Relaxed structures from a DFT study of F on C's site at the threading edge (a-type) dislocation in SiC (P63mc)

They can include metastable forms and reference structures, such as a clean host or a free molecule. Learned potentials proposed many of the starting structures, and made any amorphous part.

The defect in the dipole's cell (C239FSi240, charge -1), relaxed in r2SCAN:
480
Lattice="13.9724 -16.1839 0.0157 16.7774 16.1839 -0.0009 0 0 10.0766" pbc="T T T"
Si 18.234 -8.563 0.013
Si 21.332 -8.526 0.019
Si 16.62 -5.829 0.013
Si 19.749 -5.723 0.029
Si 22.878 -5.709 0.025
Si 3.009 -3.278 0.003
Si 8.898 -3.333 0.009
Si 11.846 -3.197 0.011
Si 14.89 -3.14 0.016
Si 18.03 -3.036 0.03
Si 21.318 -2.836 0.05
Si 9.939 -0.52 0.009
Si 12.951 -0.44 0.013
Si 16.011 -0.377 0.026
Si 4.059 2.112 0.007
Si 7.65 2.104 0.024
Si 10.847 2.249 0.007
Si 13.93 2.314 0.007
Si 19.83 2.539 0.018
Si 9.009 4.924 0.005
Si 12.128 5.006 0.004
Si 18.191 5.103 0.009
Si 21.189 5.169 0.01
Si 10.473 7.706 0.002
Si 4.805 -0.778 0.075
Si 7.107 -0.802 0.11
Si 19.14 -0.246 0.123
C 5.955 -3.482 1.847
C 23.666 -0.265 1.814
C 25.551 2.331 1.836
C 14.866 -13.963 1.888
C 13.509 -11.27 1.887
C 16.638 -11.308 1.904
C 10.445 -11.243 1.871
C 8.996 -8.602 1.877
C 12.041 -8.602 1.886
C 15.119 -8.585 1.899
C 18.235 -8.557 1.91
C 21.332 -8.522 1.917
C 7.48 -6.018 1.874
C 10.497 -5.965 1.886
C 13.525 -5.903 1.897
C 16.611 -5.84 1.909
C 19.757 -5.704 1.924
C 22.891 -5.709 1.924
C 8.898 -3.364 1.885
C 3.024 -3.274 1.884
C 11.84 -3.223 1.899
C 14.87 -3.166 1.907
C 24.633 -3.064 1.895
C 18 -3.048 1.929
C 7.281 -0.755 1.939
C 4.675 -0.689 1.924
C 1.85 -0.495 1.867
C 10.016 -0.54 1.888
C 12.941 -0.452 1.897
C 15.926 -0.396 1.907
C 26.618 -0.4 1.857
C 29.628 -0.441 1.88
C 18.862 -0.135 1.92
C 4.122 2.096 1.893
C 7.511 2.063 1.906
C 10.772 2.223 1.898
C 13.87 2.304 1.891
C 28.547 2.259 1.87
C 16.841 2.403 1.875
C 22.585 2.445 1.871
C 19.779 2.5 1.879
C 5.825 4.824 1.895
C 8.977 4.899 1.905
C 12.099 4.986 1.897
C 15.155 5.04 1.888
C 24.192 5.011 1.869
C 18.172 5.079 1.883
C 21.185 5.108 1.878
C 22.721 7.633 1.874
C 10.464 7.695 1.899
C 13.562 7.704 1.889
C 16.617 7.705 1.885
C 19.654 7.675 1.879
C 21.199 10.204 1.872
C 18.18 10.32 1.881
C 12.057 10.395 1.886
C 15.142 10.372 1.883
C 16.825 13.027 1.881
C 13.777 13.063 1.879
C 21.411 -2.81 1.968
Si 13.235 -14.857 2.51
Si 11.934 -12.156 2.509
Si 15.029 -12.181 2.515
Si 10.504 -9.49 2.514
Si 13.568 -9.491 2.52
Si 16.673 -9.489 2.526
Si 19.791 -9.497 2.53
Si 8.996 -6.869 2.519
Si 5.945 -6.836 2.519
Si 12.026 -6.837 2.522
Si 15.09 -6.783 2.528
Si 18.209 -6.702 2.535
Si 21.323 -6.65 2.538
Si 4.448 -4.263 2.513
Si 7.45 -4.303 2.514
Si 10.413 -4.214 2.523
Si 13.401 -4.118 2.529
Si 16.497 -4.027 2.537
Si 26.14 -3.999 2.524
Si 22.942 -3.839 2.541
Si 5.97 -1.783 2.51
Si 8.715 -1.617 2.523
Si 3.195 -1.513 2.529
Si 11.552 -1.436 2.525
Si 14.527 -1.373 2.525
Si 25.022 -1.283 2.48
Si 28.051 -1.341 2.508
Si 17.622 -1.24 2.528
Si 5.737 0.962 2.466
Si 9.287 1.186 2.508
Si 2.388 1.253 2.497
Si 12.433 1.325 2.52
Si 15.467 1.389 2.52
Si 26.963 1.367 2.495
Si 18.385 1.521 2.498
Si 24.004 1.493 2.466
Si 4.219 3.915 2.498
Si 7.424 3.903 2.503
Si 10.592 4.028 2.515
Si 13.68 4.094 2.52
Si 25.667 4.082 2.496
Si 16.698 4.153 2.516
Si 19.702 4.218 2.527
Si 22.653 4.171 2.517
Si 8.927 6.74 2.52
Si 24.229 6.743 2.514
Si 12.031 6.792 2.52
Si 15.1 6.809 2.52
Si 18.137 6.815 2.522
Si 21.182 6.817 2.521
Si 19.666 9.397 2.519
Si 10.47 9.527 2.52
Si 13.585 9.488 2.516
Si 16.643 9.46 2.518
Si 15.263 12.143 2.512
Si 18.27 12.068 2.517
Si 17.083 14.802 2.506
Si 19.717 -3.804 2.561
Si 21.147 1.443 2.629
Si 22.076 -0.787 2.707
C 5.956 -1.871 4.327
C 13.278 -14.864 4.411
C 11.952 -12.165 4.404
C 15.043 -12.188 4.416
C 10.511 -9.496 4.405
C 13.574 -9.499 4.416
C 16.672 -9.502 4.428
C 19.79 -9.516 4.439
C 8.998 -6.878 4.402
C 5.942 -6.841 4.399
C 12.023 -6.849 4.414
C 15.08 -6.793 4.428
C 18.188 -6.745 4.443
C 21.314 -6.678 4.448
C 4.442 -4.289 4.385
C 7.451 -4.332 4.39
C 10.408 -4.24 4.406
C 13.375 -4.134 4.424
C 16.463 -4.044 4.442
C 26.149 -4.003 4.426
C 8.746 -1.695 4.402
C 3.238 -1.535 4.403
C 11.516 -1.463 4.42
C 14.487 -1.398 4.423
C 28.092 -1.354 4.404
C 17.576 -1.288 4.428
C 25.047 -1.293 4.373
C 5.67 1.049 4.413
C 9.256 1.181 4.425
C 2.422 1.256 4.409
C 12.374 1.313 4.425
C 15.397 1.377 4.425
C 26.999 1.357 4.392
C 24.023 1.488 4.354
C 18.288 1.597 4.406
C 4.22 3.923 4.409
C 7.413 3.874 4.417
C 10.575 4.015 4.42
C 13.653 4.082 4.42
C 25.682 4.078 4.39
C 16.665 4.162 4.414
C 22.662 4.187 4.395
C 19.664 4.26 4.405
C 8.92 6.721 4.424
C 24.234 6.746 4.399
C 12.021 6.784 4.421
C 15.088 6.807 4.415
C 18.12 6.826 4.406
C 21.178 6.824 4.399
C 19.662 9.392 4.398
C 10.465 9.52 4.427
C 13.587 9.485 4.414
C 16.644 9.46 4.406
C 15.284 12.136 4.404
C 18.287 12.06 4.397
C 17.131 14.786 4.402
C 19.642 -3.947 4.471
C 22.904 -3.843 4.46
C 21.095 1.559 4.461
F 20.775 -1.582 4.696
Si 23.552 -0.269 4.828
Si 14.887 -13.973 5.037
Si 10.448 -11.255 5.028
Si 13.515 -11.282 5.034
Si 16.637 -11.319 5.037
Si 8.996 -8.613 5.036
Si 12.04 -8.613 5.038
Si 15.114 -8.596 5.043
Si 7.476 -6.038 5.039
Si 10.49 -5.983 5.042
Si 13.511 -5.914 5.046
Si 5.95 -3.527 5.045
Si 8.888 -3.421 5.048
Si 3.047 -3.29 5.031
Si 11.811 -3.24 5.045
Si 24.646 -3.031 5.042
Si 4.79 -0.707 4.999
Si 29.674 -0.452 5.039
Si 26.631 -0.414 5.015
Si 7.501 2.02 5.039
Si 4.117 2.108 5.018
Si 10.747 2.214 5.043
Si 28.565 2.244 5.026
Si 13.833 2.287 5.049
Si 25.544 2.314 5.013
Si 22.574 2.421 5.018
Si 19.732 2.526 5.05
Si 5.822 4.808 5.032
Si 8.969 4.874 5.032
Si 12.087 4.973 5.039
Si 15.14 5.034 5.043
Si 24.194 5.001 5.027
Si 18.151 5.087 5.042
Si 21.179 5.093 5.029
Si 22.717 7.622 5.036
Si 10.46 7.682 5.039
Si 13.56 7.7 5.039
Si 16.613 7.705 5.038
Si 19.651 7.667 5.037
Si 21.196 10.189 5.037
Si 18.187 10.313 5.034
Si 12.063 10.398 5.037
Si 15.151 10.37 5.034
Si 16.854 13.019 5.029
Si 13.803 13.066 5.022
Si 18.223 -8.584 5.05
Si 21.33 -8.543 5.054
Si 16.593 -5.853 5.055
Si 19.716 -5.785 5.06
Si 22.881 -5.728 5.063
Si 14.833 -3.173 5.052
Si 17.953 -3.064 5.069
Si 21.216 -3.111 5.137
Si 7.261 -1.018 5.097
Si 9.954 -0.559 5.066
Si 1.922 -0.506 5.05
Si 12.891 -0.467 5.053
Si 15.882 -0.391 5.055
Si 18.763 -0.043 5.061
Si 16.788 2.409 5.061
C 23.509 -0.35 6.785
C 14.876 -13.966 6.931
C 13.51 -11.268 6.924
C 16.631 -11.307 6.933
C 10.445 -11.244 6.914
C 9.005 -8.583 6.916
C 12.04 -8.595 6.925
C 15.115 -8.585 6.936
C 7.483 -6.003 6.914
C 10.491 -5.948 6.923
C 13.516 -5.896 6.936
C 5.952 -3.503 6.906
C 8.866 -3.35 6.914
C 3.041 -3.285 6.901
C 11.807 -3.217 6.93
C 14.848 -3.161 6.943
C 24.604 -3.053 6.935
C 5.131 -0.787 6.873
C 6.768 -0.809 6.889
C 2.043 -0.51 6.932
C 9.797 -0.545 6.943
C 12.857 -0.461 6.939
C 15.89 -0.406 6.939
C 26.614 -0.416 6.902
C 29.691 -0.449 6.927
C 18.917 -0.301 6.897
C 4.115 2.114 6.922
C 7.584 2.094 6.937
C 10.789 2.236 6.939
C 13.865 2.3 6.939
C 25.527 2.311 6.895
C 28.555 2.252 6.913
C 16.852 2.371 6.942
C 22.633 2.535 6.885
C 19.731 2.573 6.919
C 5.832 4.802 6.934
C 8.992 4.909 6.928
C 12.104 4.994 6.931
C 15.159 5.038 6.931
C 24.208 5.047 6.908
C 18.157 5.111 6.923
C 21.183 5.159 6.901
C 10.465 7.696 6.934
C 13.564 7.711 6.929
C 16.613 7.723 6.922
C 19.648 7.7 6.913
C 22.724 7.661 6.912
C 21.196 10.216 6.91
C 18.183 10.332 6.914
C 12.053 10.406 6.93
C 15.147 10.386 6.922
C 16.851 13.031 6.913
C 13.785 13.071 6.913
C 18.231 -8.578 6.95
C 21.331 -8.54 6.954
C 16.605 -5.847 6.951
C 19.74 -5.752 6.967
C 22.871 -5.72 6.963
C 17.982 -3.07 6.963
C 21.278 -2.907 6.988
Si 4.577 -2.497 7.543
Si 23.067 -2.073 7.528
Si 0.569 0.447 7.549
Si 25.153 0.539 7.49
Si 28.219 0.486 7.546
Si 22.314 0.831 7.501
Si 27.08 3.174 7.54
Si 24.125 3.313 7.545
Si 13.636 11.292 7.55
Si 18.426 13.9 7.55
Si 15.386 13.963 7.543
Si 16.528 -13.11 7.563
Si 13.365 -13.047 7.553
Si 11.993 -10.368 7.554
Si 15.085 -10.388 7.56
Si 18.229 -10.428 7.568
Si 8.962 -10.321 7.553
Si 7.487 -7.721 7.558
Si 10.519 -7.706 7.559
Si 13.565 -7.688 7.563
Si 16.658 -7.668 7.57
Si 19.77 -7.609 7.581
Si 22.874 -7.574 7.579
Si 5.955 -5.188 7.561
Si 8.958 -5.098 7.566
Si 11.962 -5.003 7.564
Si 15.016 -4.96 7.57
Si 18.123 -4.883 7.581
Si 21.298 -4.777 7.614
Si 24.489 -4.85 7.567
Si 7.338 -2.547 7.569
Si 10.24 -2.328 7.566
Si 13.247 -2.251 7.568
Si 16.315 -2.19 7.578
Si 26.261 -2.182 7.551
Si 19.478 -2.053 7.587
Si 3.76 0.34 7.562
Si 8.084 0.339 7.587
Si 11.226 0.457 7.573
Si 14.283 0.519 7.576
Si 17.281 0.604 7.581
Si 20.105 0.888 7.566
Si 5.843 2.931 7.569
Si 9.124 3.099 7.561
Si 12.274 3.2 7.565
Si 15.314 3.261 7.574
Si 18.252 3.381 7.578
Si 21.195 3.46 7.554
Si 7.388 5.783 7.558
Si 10.519 5.873 7.559
Si 13.613 5.924 7.561
Si 22.714 5.943 7.556
Si 16.644 5.969 7.564
Si 19.662 5.98 7.561
Si 21.189 8.5 7.557
Si 12.02 8.608 7.557
Si 15.1 8.614 7.557
Si 18.145 8.586 7.556
Si 19.728 11.153 7.554
Si 16.706 11.261 7.552
C 13.336 -13.033 9.447
C 11.985 -10.356 9.445
C 8.955 -10.313 9.436
C 7.49 -7.703 9.438
C 10.522 -7.696 9.448
C 5.96 -5.156 9.432
C 8.976 -5.079 9.448
C 4.521 -2.481 9.426
C 7.396 -2.504 9.435
C 23.034 -2.065 9.446
C 3.574 0.37 9.43
C 8.278 0.38 9.443
C 0.477 0.462 9.432
C 28.151 0.497 9.434
C 25.062 0.558 9.386
C 22.053 0.837 9.416
C 20.413 0.863 9.446
C 27.056 3.192 9.423
C 24.098 3.317 9.42
C 18.303 3.378 9.445
C 21.204 3.509 9.42
C 16.659 5.973 9.449
C 19.667 6 9.439
C 22.72 5.964 9.433
C 21.195 8.516 9.438
C 15.099 8.62 9.45
C 18.142 8.595 9.444
C 19.715 11.161 9.443
C 13.62 11.298 9.447
C 16.691 11.271 9.446
C 18.378 13.913 9.441
C 15.341 13.971 9.439
C 16.503 -13.098 9.466
C 15.079 -10.377 9.461
C 18.232 -10.425 9.475
C 13.569 -7.675 9.459
C 16.665 -7.658 9.472
C 19.774 -7.591 9.485
C 22.873 -7.563 9.484
C 11.979 -4.985 9.459
C 15.036 -4.946 9.468
C 18.141 -4.866 9.483
C 24.476 -4.846 9.467
C 21.306 -4.746 9.516
C 10.29 -2.302 9.455
C 13.299 -2.234 9.465
C 16.373 -2.177 9.479
C 26.22 -2.179 9.452
C 19.558 -2.044 9.508
C 11.332 0.482 9.454
C 14.374 0.538 9.463
C 17.427 0.616 9.451
C 5.848 2.892 9.466
C 9.155 3.118 9.468
C 12.313 3.219 9.462
C 15.356 3.279 9.453
C 7.39 5.788 9.465
C 10.528 5.887 9.463
C 13.626 5.936 9.455
C 12.019 8.615 9.456
Si 26.526 -0.391 10.048
Si 25.483 2.319 10.035
Si 14.828 -13.958 10.075
Si 13.491 -11.261 10.074
Si 16.618 -11.299 10.083
Si 10.427 -11.236 10.065
Si 8.996 -8.58 10.075
Si 12.036 -8.588 10.076
Si 15.114 -8.575 10.082
Si 7.482 -5.984 10.079
Si 10.5 -5.941 10.081
Si 13.529 -5.882 10.084
Si 5.951 -3.44 10.062
Si 24.575 -3.036 10.074
Si 1.913 -0.497 10.062
Si 29.612 -0.436 10.072
Si 23.397 -0.275 10.058
Si 28.506 2.262 10.061
Si 16.928 2.378 10.08
Si 22.568 2.51 10.08
Si 5.833 4.804 10.072
Si 15.185 5.046 10.08
Si 24.187 5.039 10.07
Si 13.571 7.718 10.076
Si 16.622 7.721 10.078
Si 19.654 7.708 10.079
Si 22.727 7.667 10.076
Si 21.201 10.234 10.076
Si 18.174 10.334 10.076
Si 12.045 10.416 10.07
Si 15.137 10.391 10.072
Si 16.815 13.042 10.071
Si 13.752 13.082 10.065

The defect in the dipole's cell (C239FSi240, charge +1), relaxed in r2SCAN:
480
Lattice="13.9724 -16.1839 0.0157 16.7774 16.1839 -0.0009 0 0 10.0766" pbc="T T T"
Si 7.479 -5.981 0.006
Si 3.006 -3.28 0.006
Si 8.892 -3.33 0.01
Si 11.838 -3.196 0.008
Si 9.93 -0.518 0.006
Si 12.94 -0.441 0.006
Si 15.993 -0.382 0.011
Si 4.06 2.112 0.012
Si 7.649 2.106 0.023
Si 19.823 2.537 0.011
Si 22.57 2.518 0.018
Si 24.189 5.048 0.009
Si 18.191 5.1 0.005
Si 21.189 5.171 0.015
Si 19.655 7.708 0.005
Si 4.797 -0.779 0.078
Si 7.098 -0.799 0.111
Si 19.109 -0.258 0.086
C 5.949 -3.483 1.849
C 14.864 -13.964 1.899
C 13.508 -11.271 1.898
C 16.639 -11.307 1.906
C 10.443 -11.246 1.89
C 8.996 -8.601 1.886
C 12.039 -8.602 1.893
C 15.117 -8.585 1.899
C 18.235 -8.551 1.903
C 21.33 -8.516 1.906
C 7.477 -6.018 1.878
C 10.494 -5.963 1.888
C 13.52 -5.903 1.895
C 16.605 -5.842 1.896
C 19.754 -5.691 1.903
C 22.882 -5.702 1.9
C 8.89 -3.359 1.886
C 3.018 -3.278 1.887
C 11.833 -3.222 1.896
C 14.861 -3.166 1.897
C 17.979 -3.055 1.902
C 24.628 -3.07 1.897
C 21.368 -2.792 1.892
C 4.663 -0.692 1.926
C 7.266 -0.746 1.943
C 1.839 -0.497 1.874
C 10.007 -0.537 1.885
C 12.933 -0.453 1.889
C 15.915 -0.399 1.893
C 26.57 -0.41 1.899
C 29.608 -0.445 1.896
C 23.529 -0.325 1.912
C 18.85 -0.174 1.894
C 4.123 2.094 1.896
C 7.514 2.066 1.904
C 10.771 2.224 1.893
C 13.868 2.301 1.884
C 25.533 2.316 1.879
C 28.541 2.255 1.892
C 16.844 2.389 1.866
C 22.597 2.447 1.889
C 19.771 2.491 1.875
C 5.825 4.827 1.891
C 8.976 4.902 1.899
C 12.099 4.985 1.89
C 15.158 5.033 1.883
C 24.196 5.012 1.885
C 18.174 5.07 1.881
C 21.187 5.1 1.885
C 22.721 7.63 1.88
C 10.463 7.696 1.89
C 13.564 7.7 1.885
C 16.618 7.699 1.884
C 19.654 7.67 1.881
C 21.197 10.201 1.875
C 18.178 10.315 1.883
C 12.057 10.392 1.883
C 15.142 10.368 1.884
C 16.82 13.024 1.886
C 13.772 13.06 1.885
Si 21.705 -0.84 2.269
Si 13.237 -14.858 2.525
Si 11.937 -12.153 2.525
Si 15.032 -12.18 2.523
Si 10.504 -9.485 2.525
Si 13.568 -9.489 2.526
Si 16.673 -9.487 2.524
Si 19.789 -9.496 2.523
Si 8.994 -6.864 2.525
Si 5.943 -6.835 2.523
Si 12.022 -6.834 2.525
Si 15.084 -6.784 2.524
Si 18.203 -6.698 2.521
Si 21.316 -6.65 2.521
Si 4.444 -4.265 2.516
Si 7.445 -4.302 2.517
Si 10.405 -4.21 2.523
Si 13.39 -4.119 2.524
Si 16.479 -4.036 2.521
Si 26.145 -4.009 2.524
Si 22.949 -3.853 2.513
Si 19.68 -3.799 2.52
Si 5.96 -1.785 2.512
Si 8.703 -1.61 2.523
Si 3.186 -1.517 2.533
Si 11.54 -1.435 2.52
Si 14.511 -1.376 2.513
Si 17.587 -1.258 2.503
Si 24.959 -1.303 2.498
Si 28.033 -1.349 2.521
Si 5.748 0.952 2.466
Si 9.284 1.19 2.505
Si 2.391 1.251 2.503
Si 12.427 1.325 2.513
Si 15.457 1.386 2.508
Si 26.963 1.366 2.52
Si 18.378 1.499 2.484
Si 23.984 1.468 2.502
Si 4.221 3.914 2.499
Si 7.424 3.903 2.499
Si 10.591 4.029 2.509
Si 13.678 4.092 2.513
Si 16.698 4.146 2.51
Si 25.668 4.087 2.519
Si 19.699 4.217 2.527
Si 22.659 4.186 2.531
Si 8.925 6.739 2.512
Si 12.032 6.788 2.514
Si 15.102 6.803 2.517
Si 18.137 6.811 2.521
Si 21.182 6.818 2.526
Si 24.231 6.751 2.524
Si 19.665 9.395 2.522
Si 10.471 9.521 2.509
Si 13.589 9.481 2.514
Si 16.644 9.454 2.519
Si 15.265 12.137 2.515
Si 18.268 12.064 2.52
Si 17.076 14.798 2.514
Si 21.152 1.505 2.612
C 5.947 -1.873 4.329
C 13.281 -14.864 4.425
C 11.957 -12.16 4.421
C 15.047 -12.185 4.423
C 10.514 -9.49 4.416
C 13.576 -9.496 4.421
C 16.677 -9.493 4.427
C 19.791 -9.512 4.432
C 8.996 -6.877 4.407
C 5.94 -6.843 4.403
C 12.022 -6.846 4.416
C 15.081 -6.791 4.424
C 18.2 -6.718 4.429
C 21.317 -6.671 4.43
C 4.437 -4.292 4.388
C 7.446 -4.333 4.393
C 10.402 -4.238 4.406
C 13.371 -4.133 4.418
C 16.465 -4.045 4.426
C 26.148 -4.002 4.427
C 19.687 -3.854 4.434
C 22.937 -3.891 4.433
C 8.735 -1.692 4.402
C 3.229 -1.538 4.406
C 11.505 -1.463 4.415
F 21.455 -1.526 4.421
C 14.471 -1.401 4.411
C 28.076 -1.363 4.418
C 17.543 -1.303 4.402
C 24.974 -1.311 4.399
C 5.675 1.046 4.414
C 9.254 1.184 4.422
C 2.423 1.255 4.415
C 12.373 1.313 4.418
C 15.398 1.377 4.415
C 27.007 1.366 4.42
C 21.153 1.527 4.436
C 24.059 1.521 4.401
C 18.3 1.577 4.395
C 4.222 3.924 4.41
C 7.413 3.876 4.414
C 10.575 4.016 4.414
C 13.655 4.079 4.414
C 25.692 4.095 4.415
C 16.672 4.153 4.408
C 19.679 4.229 4.406
C 22.672 4.187 4.41
C 8.919 6.722 4.415
C 24.235 6.748 4.409
C 12.024 6.779 4.414
C 15.091 6.801 4.411
C 18.127 6.812 4.405
C 21.179 6.816 4.404
C 19.661 9.386 4.4
C 10.472 9.507 4.415
C 13.589 9.482 4.412
C 16.645 9.452 4.406
C 15.28 12.132 4.408
C 18.283 12.056 4.4
C 17.122 14.782 4.409
Si 14.899 -13.968 5.047
Si 13.525 -11.275 5.045
Si 16.645 -11.314 5.039
Si 10.464 -11.238 5.048
Si 8.998 -8.605 5.045
Si 12.044 -8.606 5.045
Si 15.118 -8.592 5.043
Si 18.231 -8.574 5.043
Si 21.329 -8.545 5.044
Si 7.473 -6.036 5.043
Si 10.488 -5.979 5.044
Si 13.509 -5.912 5.044
Si 16.592 -5.851 5.044
Si 19.733 -5.757 5.04
Si 22.895 -5.757 5.043
Si 5.945 -3.529 5.048
Si 8.882 -3.418 5.049
Si 3.044 -3.293 5.035
Si 11.804 -3.239 5.043
Si 14.826 -3.174 5.042
Si 17.946 -3.059 5.05
Si 4.783 -0.71 5.002
Si 12.874 -0.465 5.047
Si 15.845 -0.385 5.047
Si 7.5 2.021 5.037
Si 4.123 2.107 5.02
Si 10.743 2.214 5.038
Si 13.828 2.288 5.041
Si 28.588 2.256 5.05
Si 22.583 2.441 5.042
Si 19.753 2.489 5.039
Si 5.823 4.809 5.029
Si 8.967 4.872 5.026
Si 12.087 4.969 5.033
Si 15.141 5.028 5.037
Si 24.2 5.017 5.047
Si 18.158 5.073 5.041
Si 21.18 5.093 5.037
Si 22.716 7.625 5.043
Si 10.464 7.671 5.03
Si 13.562 7.693 5.035
Si 16.616 7.696 5.037
Si 19.651 7.664 5.04
Si 21.194 10.188 5.041
Si 18.187 10.309 5.036
Si 12.066 10.386 5.032
Si 15.154 10.362 5.035
Si 16.854 13.014 5.035
Si 13.804 13.052 5.033
Si 21.32 -3.095 5.072
Si 24.636 -3.077 5.052
Si 7.249 -1.014 5.097
Si 9.943 -0.557 5.064
Si 1.921 -0.506 5.057
Si 26.678 -0.385 5.058
Si 29.682 -0.448 5.055
Si 18.677 -0.064 5.065
Si 23.891 -0.102 5.142
Si 16.789 2.406 5.05
Si 25.595 2.363 5.058
C 14.879 -13.964 6.941
C 13.513 -11.265 6.934
C 16.635 -11.303 6.935
C 10.451 -11.237 6.932
C 9.005 -8.581 6.925
C 12.041 -8.591 6.931
C 15.116 -8.582 6.936
C 18.233 -8.569 6.942
C 21.331 -8.536 6.943
C 7.48 -6.003 6.918
C 10.488 -5.946 6.926
C 13.514 -5.894 6.933
C 16.604 -5.845 6.94
C 19.743 -5.734 6.941
C 22.876 -5.72 6.944
C 5.947 -3.503 6.909
C 3.037 -3.287 6.904
C 8.86 -3.349 6.915
C 11.802 -3.216 6.926
C 14.843 -3.162 6.932
C 17.98 -3.07 6.939
C 24.603 -3.056 6.938
C 21.297 -2.857 6.927
C 5.125 -0.787 6.876
C 6.761 -0.808 6.891
C 2.041 -0.511 6.938
C 9.79 -0.544 6.941
C 12.85 -0.461 6.932
C 15.884 -0.407 6.926
C 26.618 -0.409 6.938
C 29.691 -0.45 6.94
C 18.92 -0.309 6.877
C 23.557 -0.321 6.906
C 4.116 2.116 6.925
C 7.582 2.096 6.935
C 10.787 2.236 6.933
C 13.866 2.299 6.931
C 25.542 2.324 6.939
C 28.56 2.256 6.938
C 16.857 2.368 6.931
C 22.642 2.537 6.905
C 19.746 2.559 6.908
C 5.832 4.805 6.931
C 8.992 4.91 6.922
C 12.106 4.992 6.925
C 15.162 5.034 6.925
C 18.163 5.102 6.92
C 24.212 5.052 6.925
C 21.186 5.156 6.907
C 10.467 7.694 6.926
C 13.566 7.708 6.925
C 16.616 7.717 6.92
C 19.649 7.696 6.915
C 22.723 7.66 6.918
C 21.194 10.214 6.914
C 18.182 10.328 6.916
C 12.054 10.404 6.925
C 15.147 10.382 6.922
C 16.849 13.028 6.918
C 13.783 13.068 6.92
Si 4.574 -2.498 7.546
Si 19.468 -2.057 7.55
Si 23.078 -2.088 7.542
Si 22.317 0.855 7.55
Si 16.535 -13.106 7.569
Si 13.377 -13.04 7.569
Si 12.001 -10.359 7.567
Si 15.09 -10.384 7.565
Si 18.232 -10.425 7.566
Si 8.968 -10.311 7.569
Si 7.486 -7.717 7.565
Si 10.52 -7.7 7.565
Si 13.566 -7.684 7.564
Si 16.658 -7.666 7.564
Si 19.772 -7.607 7.566
Si 22.875 -7.581 7.567
Si 5.952 -5.187 7.564
Si 8.955 -5.095 7.568
Si 11.958 -5 7.563
Si 15.011 -4.96 7.563
Si 18.117 -4.883 7.562
Si 24.491 -4.863 7.563
Si 21.301 -4.779 7.569
Si 7.332 -2.545 7.571
Si 10.233 -2.326 7.565
Si 13.238 -2.25 7.562
Si 16.303 -2.192 7.563
Si 26.269 -2.19 7.566
Si 3.761 0.341 7.567
Si 8.077 0.34 7.586
Si 0.576 0.45 7.56
Si 11.216 0.458 7.569
Si 14.269 0.521 7.569
Si 28.241 0.493 7.576
Si 17.26 0.61 7.572
Si 25.212 0.578 7.59
Si 20.101 0.878 7.558
Si 5.844 2.932 7.568
Si 9.121 3.099 7.556
Si 12.271 3.199 7.559
Si 27.101 3.193 7.575
Si 15.311 3.26 7.566
Si 24.133 3.33 7.572
Si 18.257 3.375 7.568
Si 21.194 3.465 7.561
Si 7.388 5.782 7.552
Si 10.519 5.869 7.552
Si 13.614 5.92 7.556
Si 22.715 5.949 7.566
Si 16.647 5.964 7.56
Si 19.662 5.981 7.563
Si 21.188 8.502 7.561
Si 12.022 8.6 7.552
Si 15.102 8.608 7.556
Si 18.145 8.583 7.558
Si 19.727 11.151 7.557
Si 13.639 11.284 7.552
Si 16.707 11.257 7.555
Si 18.426 13.898 7.555
Si 15.39 13.96 7.553
C 7.489 -7.703 9.445
C 5.956 -5.156 9.435
C 4.516 -2.482 9.428
C 7.39 -2.502 9.438
C 23.031 -2.074 9.445
C 3.567 0.371 9.434
C 8.272 0.381 9.443
C 11.327 0.482 9.449
C 17.421 0.609 9.438
C 22.042 0.835 9.445
C 20.401 0.858 9.442
C 15.357 3.274 9.445
C 24.1 3.316 9.444
C 18.304 3.371 9.437
C 21.205 3.504 9.429
C 13.628 5.932 9.45
C 16.662 5.967 9.446
C 19.668 5.995 9.442
C 22.72 5.961 9.443
C 21.194 8.513 9.442
C 15.101 8.615 9.448
C 18.142 8.591 9.445
C 19.713 11.158 9.445
C 13.621 11.295 9.448
C 16.69 11.268 9.448
C 18.373 13.912 9.446
C 15.338 13.969 9.447
C 14.443 -15.722 9.459
C 16.503 -13.096 9.471
C 13.335 -13.033 9.463
C 11.985 -10.355 9.458
C 15.078 -10.377 9.466
C 18.232 -10.421 9.472
C 8.956 -10.313 9.45
C 10.521 -7.694 9.454
C 13.568 -7.675 9.461
C 16.663 -7.657 9.465
C 19.773 -7.585 9.471
C 22.874 -7.562 9.471
C 8.972 -5.077 9.451
C 11.975 -4.984 9.458
C 15.031 -4.946 9.46
C 18.134 -4.867 9.463
C 24.478 -4.849 9.462
C 21.305 -4.747 9.474
C 10.285 -2.3 9.454
C 13.293 -2.233 9.459
C 16.364 -2.178 9.463
C 26.217 -2.179 9.463
C 19.549 -2.055 9.467
C 14.368 0.536 9.454
C 28.143 0.495 9.462
C 25.057 0.558 9.467
C 5.847 2.895 9.466
C 9.154 3.119 9.463
C 12.312 3.217 9.455
C 27.056 3.192 9.455
C 7.39 5.792 9.459
C 10.529 5.886 9.457
C 12.021 8.612 9.45
Si 21.293 -2.873 10.05
Si 14.832 -13.957 10.086
Si 13.494 -11.257 10.085
Si 16.619 -11.297 10.086
Si 10.431 -11.228 10.084
Si 8.996 -8.574 10.084
Si 12.036 -8.583 10.083
Si 15.112 -8.574 10.082
Si 18.231 -8.562 10.082
Si 21.33 -8.527 10.084
Si 10.496 -5.937 10.083
Si 13.523 -5.882 10.081
Si 16.611 -5.833 10.078
Si 19.739 -5.726 10.081
Si 22.879 -5.717 10.078
Si 5.947 -3.44 10.064
Si 14.878 -3.143 10.082
Si 18.011 -3.046 10.078
Si 24.583 -3.048 10.071
Si 1.911 -0.499 10.069
Si 26.533 -0.403 10.088
Si 29.614 -0.44 10.087
Si 23.379 -0.292 10.077
Si 10.843 2.25 10.079
Si 13.924 2.313 10.076
Si 25.487 2.335 10.081
Si 28.513 2.265 10.085
Si 16.923 2.376 10.07
Si 5.832 4.805 10.069
Si 9.008 4.924 10.076
Si 12.128 5.003 10.074
Si 15.186 5.042 10.075
Si 10.475 7.702 10.07
Si 13.574 7.713 10.072
Si 16.624 7.717 10.077
Si 22.726 7.671 10.082
Si 21.199 10.234 10.079
Si 18.175 10.331 10.078
Si 12.051 10.407 10.066
Si 15.141 10.385 10.073
Si 16.817 13.038 10.076
Si 13.758 13.074 10.07
